DFT results

| Crystal | Symmetry | Method | Result |
|---|---|---|---|
| SbAs3O4F4 | P1, triclinic | r²SCAN+D3(BJ) | minimum optical phonon frequency ω_min at the Γ point (imaginary modes negative) 52.75 cm-1 |
| RaNiBr6 | R-3m, rhombohedral | HSE06 | stiffness matrix element C44 7.40 GPa; Poisson's ratio (Voigt–Reuss–Hill average) 0.314; longitudinal sound speed in the polycrystalline material 1.980 km/s; transverse wave speed cT in a polycrystalline solid 1.032 km/s; Debye temperature from elastic constants 109.0 K |